crystal; space group; system; functional; result
GaCu₂Ag; P4/mmm, tetragonal; on the lattice of AuCu2Ag; GGA-PBEsol; "mean distance to the nearest neighbour 2.672 Å; mean distance from the Ga site to its 12 nearest neighbours 2.718 Å"
Ag2SnSTe2; P3m1; on the lattice of In2SnSTe2; GGA-PBEsol; "mean distance to the nearest neighbour 2.952 Å; mean distance from the Ag site to its 6 nearest neighbours 2.986 Å"